Relaxed structures from a DFT study of these cases:
- tetrakis(dimethylamido)hafnium adsorbed on a full inhibitor layer of butanoic acid (bound by nPrCOOH + OH* → C4H7O2* + H2O; 5.0 per nm²) on amorphous HfO2 with 6.7 OH per nm²
- the reaction [C4H7O2]* + Hf(NMe2)4 → NMe2* + [C4H7O2]Hf(NMe2)3* (Hf(NMe2)4 = tetrakis(dimethylamido)hafnium) at a full inhibitor layer of butanoic acid (bound by nPrCOOH + OH* → C4H7O2* + H2O; 5.0 per nm²) on amorphous HfO2 with 6.7 OH per nm²
- the reaction Hf(NMe2)4 → HfC8H24N4(H)* (in which the surface's O-H bond parts, with what it took from the surface in brackets; Hf(NMe2)4 = tetrakis(dimethylamido)hafnium) at a full inhibitor layer of butanoic acid (bound by nPrCOOH + OH* → C4H7O2* + H2O; 5.0 per nm²) on amorphous HfO2 with 6.7 OH per nm²
- the reaction O-H* + Hf(NMe2)4 → O-Hf(NMe2)3* + HNMe2 (Hf(NMe2)4 = tetrakis(dimethylamido)hafnium) at a full inhibitor layer of butanoic acid (bound by nPrCOOH + OH* → C4H7O2* + H2O; 5.0 per nm²) on amorphous HfO2 with 6.7 OH per nm²
- tetrakis(dimethylamido)hafnium adsorbed on a full inhibitor layer of butanoic acid (bound by nPrCOOH + OH* → C4H7O2* + H2O; 5.0 per nm²), less one molecule per cell, on amorphous HfO2 with 6.7 OH per nm²
- the reaction Hf(NMe2)4 → HfC8H24N4(H)* (in which the surface's O-H bond parts, with what it took from the surface in brackets; Hf(NMe2)4 = tetrakis(dimethylamido)hafnium) at a full inhibitor layer of butanoic acid (bound by nPrCOOH + OH* → C4H7O2* + H2O; 5.0 per nm²), less one molecule per cell, on amorphous HfO2 with 6.7 OH per nm²
- the reaction O-H* + Hf(NMe2)4 → O-Hf(NMe2)3* + HNMe2 (Hf(NMe2)4 = tetrakis(dimethylamido)hafnium) at a full inhibitor layer of butanoic acid (bound by nPrCOOH + OH* → C4H7O2* + H2O; 5.0 per nm²), less one molecule per cell, on amorphous HfO2 with 6.7 OH per nm²
- the reaction [C4H7O2]* + Hf(NMe2)4 → NMe2* + [C4H7O2]Hf(NMe2)3* (Hf(NMe2)4 = tetrakis(dimethylamido)hafnium) at a full inhibitor layer of butanoic acid (bound by nPrCOOH + OH* → C4H7O2* + H2O; 5.0 per nm²), less one molecule per cell, on amorphous HfO2 with 6.7 OH per nm²

They can include metastable forms and reference structures, such as a clean host or a free molecule. Learned potentials proposed many of the starting structures, and made any amorphous part.

A slab (C28H68Hf29N4O68), relaxed in r2SCAN+rVV10 with the first 49 atoms held:
197
Lattice="11.0452 0 0 -0.3012 10.8186 0 0 0 32.5" pbc="T T F"
H 3.936 6.808 6
O 4.147 7.473 6.655
H 0.503 1.544 7.021
H 2.618 3.776 7.005
O 1.034 0.885 7.479
O 1.971 3.436 7.627
H 6.892 8.544 7.691
O 1.544 9.102 7.869
O 9.528 8.735 8.066
Hf 3.057 7.979 8.209
H 4.377 10.627 8.22
O 2.018 6.307 8.3
O 4.565 9.685 8.312
O 6.901 8.257 8.61
Hf -0.088 9.996 8.559
O 10.165 4.413 8.75
Hf 2.333 1.742 8.914
O 4.261 1.958 8.916
Hf 1.026 4.792 8.981
H 6.879 6.044 8.958
O 9.872 0.572 9.287
O 6.962 5.309 9.578
O 7.571 2.533 9.751
Hf 8.725 8.243 9.782
O 1.72 0.124 9.932
Hf 5.617 9.168 10.042
O 1.548 3.061 10.13
Hf 8.717 4.309 10.109
O 3.958 7.954 10.117
Hf 5.618 2.347 10.356
O 9.403 6.454 10.389
O 10.53 9.066 10.431
O 5.564 0.263 10.567
Hf 8.797 1.012 10.78
O 7.66 9.826 10.836
O 0.983 5.385 10.872
O 5.046 4.194 10.951
O 6.887 7.56 10.973
O 9.74 2.813 11.216
Hf 6.206 5.764 11.69
O 1.466 8.172 11.661
Hf 0.733 10.249 11.7
Hf -0.152 6.857 11.828
Hf 0.517 3.438 11.92
O 7.726 4.499 11.956
O 4.279 2.079 12.061
O 6.846 1.814 12.203
Hf 3.387 7.977 12.179
O 5.192 9.052 12.168
O 10.048 0.201 12.167
O 1.058 1.52 12.35
O 4.174 6.131 12.366
O 10.266 5.028 12.571
O 2.834 10.195 12.615
Hf 5.224 0.319 12.732
Hf 4.022 3.95 12.782
O 9.347 8.114 12.759
Hf 7.33 8.697 12.811
O 2.06 4.083 13.206
O 6.783 6.832 13.467
Hf 7.492 3.133 13.562
O 5.773 4.287 13.604
O 0.451 9.884 13.679
O 6.655 10.411 13.695
Hf 10.774 1.085 13.914
O 0.317 6.867 13.872
O 8.846 1.745 14.227
O -0.059 3.159 14.203
O 2.904 8.11 14.249
Hf 10.189 5.126 14.551
O 4.358 0.156 14.725
Hf 10.046 8.558 14.695
Hf 2.187 10.077 14.699
O 6.414 1.841 14.832
O 8.265 4.681 14.792
O 3.8 2.937 14.876
H 5.811 4.704 14.994
O 7.872 8.655 14.965
O 9.569 10.488 15.018
O 1.556 1.218 15.107
Hf 1.821 3.35 15.147
Hf 7.974 0.229 15.422
O 3.206 5.411 15.361
Hf 7.399 6.638 15.406
Hf 1.733 6.871 15.37
O 9.445 6.781 15.588
O 0.732 5.056 15.8
O 0.758 8.597 15.832
Hf 4.854 1.689 15.933
O 5.985 5.108 15.931
H 5.265 8.492 15.886
O 5.498 7.577 16.075
O 8.101 1.931 16.753
Hf 4.399 5.949 16.801
H 10.256 1.246 16.948
O 2.632 9.997 16.913
H 9.732 3.663 17.035
O 5.932 10.662 16.959
O 2.802 7.258 17.212
O 1.929 3.143 17.312
N 8.766 10.371 17.344
O 6.093 2.634 17.439
H 2.706 8.212 17.373
H -0.166 10.63 17.356
C 7.371 2.657 17.452
C 10.248 0.347 17.56
O 3.721 1.08 17.734
O 7.536 6.673 17.66
C 3.003 0.044 17.828
O 3.632 4.393 17.999
C 9.574 3.758 18.114
H 9.733 5.927 18.113
C 2.594 3.701 18.219
H 7.756 8.793 18.19
H 0.819 9.08 18.152
C 5.999 10.549 18.233
H 7.554 4.549 18.28
H 0.212 5.085 18.309
C 8.645 9.405 18.302
C 8.075 3.607 18.379
H 5.623 8.503 18.451
H 9.509 8.741 18.473
H 4.204 9.443 18.531
H 10.279 0.695 18.618
H 10.102 2.908 18.553
C 10.203 5.064 18.587
O 5.586 6.163 18.624
C 6.817 6.466 18.673
C 5.232 9.425 18.884
O 6.979 0.489 18.978
C 1.919 10.66 19.109
H 1.641 0.766 19.208
C 0.983 9.446 19.168
H 7.872 3.253 19.398
H 8.55 9.871 19.431
H 0.012 9.803 19.509
H 1.127 3.285 19.685
C 2.193 3.515 19.654
H 10.137 5.184 19.672
H 2.32 7.82 19.729
H 5.232 1.89 19.914
H 2.636 10.686 19.94
H 2.726 2.615 19.989
H 8.506 6.453 19.963
C 7.428 6.59 20.047
H 0.615 7.506 19.997
C 1.387 8.28 20.051
H 1.995 5.572 20.221
H 3.614 4.932 20.389
H 7.288 7.631 20.366
C 5.327 9.428 20.397
C 2.559 4.694 20.547
H 4.562 7.395 20.524
H 6.385 9.332 20.665
H 6.994 4.619 20.784
H 4.992 10.393 20.783
Hf 8.053 0.512 20.866
C 5.285 2.116 20.979
H 0.695 1.757 21.119
H 5.157 3.201 21.094
H 10.313 3.725 21.084
C 6.818 5.654 21.086
H 5.735 5.777 21.093
C 4.592 8.305 21.123
H 1.487 8.574 21.1
H 11.038 0.154 21.291
N 9.632 1.734 21.265
H 8.592 3.549 21.446
H 3.569 8.586 21.356
H 9.759 9.079 21.406
H 4.429 1.639 21.488
N 6.544 1.681 21.549
C 10.936 1.193 21.605
C 9.577 3.13 21.639
C 2.295 4.422 22.021
H 5.09 8.075 22.067
H 1.239 4.22 22.212
N 8.03 9.892 22.298
H 2.863 3.553 22.368
C 9.249 9.104 22.373
H 8.462 5.771 22.503
C 7.378 5.91 22.474
H 2.587 5.277 22.634
H 9.031 8.064 22.641
H 0.075 1.238 22.69
H 9.799 3.264 22.712
H 7.169 6.935 22.782
C 6.671 2.116 22.93
H 6.601 3.208 23.007
H 9.957 9.494 23.12
H 6.937 5.247 23.219
H 7.635 1.814 23.352
H 6.276 10.252 23.398
C 7.248 9.769 23.512
H 5.88 1.689 23.564
H 7.067 8.717 23.771
H 7.751 10.225 24.379

A slab (C28H68Hf29N4O68), relaxed in r2SCAN+rVV10 with the first 49 atoms held:
197
Lattice="11.0452 0 0 -0.3012 10.8186 0 0 0 32.5" pbc="T T F"
H 3.936 6.808 6
O 4.147 7.473 6.655
H 0.503 1.544 7.021
H 2.618 3.776 7.005
O 1.034 0.885 7.479
O 1.971 3.436 7.627
H 6.892 8.544 7.691
O 1.544 9.102 7.869
O 9.528 8.735 8.066
Hf 3.057 7.979 8.209
H 4.377 10.627 8.22
O 2.018 6.307 8.3
O 4.565 9.685 8.312
O 6.901 8.257 8.61
Hf -0.088 9.996 8.559
O 10.165 4.413 8.75
Hf 2.333 1.742 8.914
O 4.261 1.958 8.916
Hf 1.026 4.792 8.981
H 6.879 6.044 8.958
O 9.872 0.572 9.287
O 6.962 5.309 9.578
O 7.571 2.533 9.751
Hf 8.725 8.243 9.782
O 1.72 0.124 9.932
Hf 5.617 9.168 10.042
O 1.548 3.061 10.13
Hf 8.717 4.309 10.109
O 3.958 7.954 10.117
Hf 5.618 2.347 10.356
O 9.403 6.454 10.389
O 10.53 9.066 10.431
O 5.564 0.263 10.567
Hf 8.797 1.012 10.78
O 7.66 9.826 10.836
O 0.983 5.385 10.872
O 5.046 4.194 10.951
O 6.887 7.56 10.973
O 9.74 2.813 11.216
Hf 6.206 5.764 11.69
O 1.466 8.172 11.661
Hf 0.733 10.249 11.7
Hf -0.152 6.857 11.828
Hf 0.517 3.438 11.92
O 7.726 4.499 11.956
O 4.279 2.079 12.061
O 6.846 1.814 12.203
Hf 3.387 7.977 12.179
O 5.192 9.052 12.168
O 10.034 0.195 12.179
O 1.049 1.515 12.351
O 4.174 6.13 12.368
O 10.267 5.028 12.569
O 2.828 10.196 12.612
Hf 5.224 0.318 12.731
Hf 4.024 3.951 12.784
O 9.351 8.117 12.766
Hf 7.335 8.702 12.809
O 2.059 4.078 13.202
O 6.786 6.837 13.464
Hf 7.499 3.126 13.564
O 5.779 4.282 13.603
O 0.443 9.886 13.683
O 6.654 10.41 13.703
Hf 10.763 1.076 13.92
O 0.325 6.867 13.867
O 8.84 1.727 14.24
O -0.064 3.153 14.198
O 2.919 8.118 14.246
Hf 10.197 5.127 14.548
O 4.356 0.164 14.717
Hf 10.055 8.563 14.705
Hf 2.186 10.08 14.699
O 6.425 1.844 14.843
O 8.275 4.677 14.786
O 3.799 2.933 14.867
H 5.828 4.699 14.976
O 7.882 8.664 14.965
O 1.551 1.218 15.106
Hf 1.819 3.335 15.137
O 9.588 10.495 15.088
O 3.229 5.411 15.338
Hf 7.973 0.211 15.442
Hf 7.408 6.637 15.397
Hf 1.752 6.864 15.352
O 9.454 6.78 15.581
O 0.748 5.053 15.786
H 5.235 8.461 15.828
O 0.775 8.587 15.83
Hf 4.857 1.693 15.931
O 6.005 5.098 15.919
O 5.501 7.567 16.065
O 8.118 1.893 16.791
Hf 4.419 5.926 16.788
O 2.621 10.036 16.9
O 5.897 10.666 16.947
H 10.372 1.098 17.012
H 9.736 3.655 17.021
O 2.823 7.236 17.189
O 1.899 3.151 17.306
O 6.105 2.638 17.426
H 2.709 8.186 17.352
N 8.729 10.326 17.423
C 7.382 2.647 17.459
O 7.536 6.696 17.63
H -0.211 10.442 17.596
C 10.239 0.251 17.68
O 3.693 1.123 17.732
C 2.999 0.072 17.827
O 3.648 4.352 17.958
C 9.576 3.768 18.098
H 9.681 5.937 18.1
C 2.56 3.745 18.192
H 7.56 4.564 18.212
H 0.187 5.14 18.223
C 5.916 10.544 18.223
H 7.677 8.796 18.297
C 8.077 3.626 18.362
H 5.617 8.484 18.423
H 0.888 8.913 18.353
H 4.166 9.363 18.4
C 8.55 9.423 18.427
H 10.105 2.923 18.549
C 10.194 5.087 18.55
O 5.614 6.141 18.625
H 10.203 0.667 18.708
C 6.833 6.491 18.655
H 9.417 8.789 18.683
C 5.164 9.389 18.827
O 6.821 0.507 19.003
H 1.42 0.504 19.127
C 1.955 10.616 19.115
H 2.336 8.514 19.229
C 1.468 9.174 19.241
H 7.868 3.319 19.395
H 8.379 9.949 19.54
H 1.008 3.553 19.615
C 2.084 3.724 19.615
H 10.173 5.203 19.638
H 5.091 2.028 19.725
H 2.013 5.85 19.89
H 8.545 6.553 19.897
H 2.903 0.09 19.951
C 7.47 6.691 20.006
H 2.548 2.844 20.077
H 3.539 5.122 20.334
H 7.341 7.749 20.267
C 5.137 9.382 20.344
C 2.457 4.982 20.39
H 4.394 7.342 20.366
H 10.688 9.255 20.419
C 0.659 8.865 20.493
H 0.295 1.904 20.628
H 0.573 7.784 20.629
H 6.169 9.274 20.707
H 4.775 10.349 20.708
C 5.07 2.316 20.774
H 5.006 3.413 20.813
H 10.748 0.281 20.929
H 7.036 4.771 20.86
Hf 7.75 0.598 20.96
C 4.317 8.251 20.964
H 3.264 8.515 21.039
H 9.868 3.839 21.134
C 6.911 5.824 21.125
H 4.147 1.925 21.236
H 5.836 5.984 21.217
C 10.704 1.306 21.291
N 9.345 1.801 21.31
H 1.115 9.279 21.398
N 6.234 1.836 21.488
C 9.319 3.161 21.802
C 2.004 4.92 21.84
H 8.299 3.524 21.882
H 0.919 4.81 21.914
H 4.667 8.025 21.972
H 0.112 1.331 22.296
H 2.457 4.069 22.356
H 2.284 5.827 22.38
H 8.685 5.971 22.369
C 7.606 6.14 22.44
H 9.619 10.001 22.631
N 7.517 10.19 22.604
H 7.459 7.19 22.701
H 9.79 3.234 22.796
C 6.198 2.28 22.872
H 6.169 3.378 22.931
H 5.445 10.175 22.977
H 7.227 5.529 23.262
C 8.754 9.841 23.276
H 5.304 1.904 23.391
H 7.077 1.936 23.423
C 6.383 9.871 23.445
H 8.764 8.782 23.573
H 6.321 8.794 23.663
H 8.903 10.435 24.191
H 6.45 10.386 24.416

A slab (C20H44Hf28O68), relaxed in r2SCAN+rVV10 with the first 49 atoms held:
160
Lattice="11.0452 0 0 -0.3012 10.8186 0 0 0 30" pbc="T T F"
H 3.936 6.808 6
O 4.147 7.473 6.655
H 0.503 1.544 7.021
H 2.618 3.776 7.005
O 1.034 0.885 7.479
O 1.971 3.436 7.627
H 6.892 8.544 7.691
O 1.544 9.102 7.87
O 9.528 8.735 8.066
Hf 3.057 7.979 8.209
H 4.377 10.627 8.22
O 2.018 6.307 8.3
O 4.565 9.685 8.312
O 6.901 8.257 8.61
Hf -0.088 9.996 8.559
O 10.165 4.413 8.75
Hf 2.333 1.742 8.914
O 4.261 1.958 8.916
Hf 1.026 4.792 8.981
H 6.879 6.044 8.958
O 9.872 0.572 9.287
O 6.962 5.309 9.578
O 7.571 2.533 9.751
Hf 8.725 8.243 9.782
O 1.72 0.124 9.932
Hf 5.617 9.168 10.042
O 1.548 3.061 10.13
Hf 8.717 4.309 10.109
O 3.958 7.954 10.117
Hf 5.618 2.347 10.356
O 9.403 6.454 10.389
O 10.53 9.066 10.431
O 5.564 0.263 10.567
Hf 8.797 1.012 10.78
O 7.66 9.826 10.836
O 0.983 5.385 10.872
O 5.046 4.194 10.951
O 6.887 7.56 10.973
O 9.74 2.813 11.216
Hf 6.206 5.764 11.69
O 1.466 8.172 11.661
Hf 0.733 10.249 11.7
Hf -0.152 6.857 11.828
Hf 0.517 3.438 11.92
O 7.726 4.499 11.956
O 4.279 2.079 12.061
O 6.846 1.814 12.203
Hf 3.387 7.977 12.179
O 5.192 9.052 12.168
O 10.012 0.193 12.223
O 1.031 1.513 12.377
O 4.179 6.128 12.371
O 10.277 5.022 12.578
O 2.8 10.181 12.576
Hf 5.207 0.317 12.689
Hf 4.038 3.948 12.806
O 9.377 8.125 12.754
Hf 7.356 8.699 12.776
O 2.07 4.069 13.223
O 6.805 6.842 13.454
Hf 7.511 3.141 13.56
O 5.795 4.289 13.61
O 6.667 10.439 13.603
O 0.425 9.917 13.702
O 0.358 6.869 13.865
Hf 10.778 1.069 13.988
O 8.855 1.707 14.211
O -0.049 3.15 14.242
O 2.944 8.13 14.245
O 4.336 0.211 14.615
Hf 10.23 5.137 14.557
Hf 10.078 8.601 14.709
Hf 2.199 10.073 14.689
O 8.3 4.686 14.793
O 6.485 1.89 14.882
O 3.828 2.932 14.908
O 7.913 8.721 14.891
O 1.577 1.223 15.146
H 5.849 4.69 15.068
Hf 1.856 3.344 15.175
Hf 7.948 0.176 15.307
O 9.636 10.524 15.347
O 3.272 5.445 15.381
Hf 7.432 6.643 15.387
Hf 1.78 6.873 15.375
O 9.472 6.815 15.545
H 5.229 8.446 15.715
O 0.771 5.076 15.804
O 0.807 8.606 15.812
Hf 4.894 1.622 15.933
O 6.046 5.102 15.981
O 5.535 7.586 16.022
O 5.792 10.571 16.533
Hf 4.454 5.985 16.837
O 2.746 10.052 16.841
O 8.187 1.623 16.927
H 9.863 3.535 17.066
O 2.844 7.283 17.212
O 1.982 3.251 17.34
H 2.765 8.227 17.42
O 6.176 2.413 17.509
C 7.45 2.446 17.524
O 7.617 9.862 17.486
O 7.651 6.779 17.574
C 6.403 10.076 17.576
C 2.87 0.188 17.661
O 3.667 1.168 17.703
H 7.662 4.466 17.92
H 0.895 0.661 17.988
O 3.729 4.43 18.045
C 9.631 3.598 18.135
H 0.742 8.995 18.077
C 8.118 3.548 18.294
C 2.681 3.745 18.257
H 9.782 5.753 18.28
H 0.263 4.917 18.485
C 1.681 0.158 18.572
H 10.085 2.705 18.577
O 5.711 6.35 18.595
C 6.924 6.718 18.6
H 4.554 9.917 18.598
C 10.245 4.865 18.715
C 5.615 9.845 18.828
C 0.9 9.589 18.979
H 5.806 8.832 19.182
H 9.842 10.065 19.164
H 7.813 3.469 19.345
H 1.878 0.794 19.436
H 6.15 1.045 19.538
H 1.681 9.093 19.569
C 2.317 3.509 19.694
H 1.289 3.148 19.75
H 10.125 4.905 19.803
H 7.887 8.143 19.798
C 10.651 9.66 19.779
C 6.291 0.033 19.924
C 7.549 7.105 19.915
H 2.97 2.691 20.026
H 8.47 6.523 20.018
H 10.347 8.666 20.114
H 1.92 5.553 20.232
H 7.053 10.738 20.159
H 3.582 5.054 20.48
C 2.545 4.727 20.586
H -0.286 10.293 20.664
H 4.079 10.801 20.94
H 5.711 7.471 20.963
C 6.652 6.94 21.131
H 6.378 5.886 21.236
C 5.138 10.658 21.171
H 5.254 9.654 21.585
H 5.711 0.555 21.949
C 2.232 4.42 22.042
H 1.192 4.11 22.168
H 7.592 8.5 22.306
H 2.865 3.611 22.414
C 7.321 7.445 22.401
H 8.238 6.891 22.611
H 2.398 5.292 22.676
H 6.662 7.344 23.265
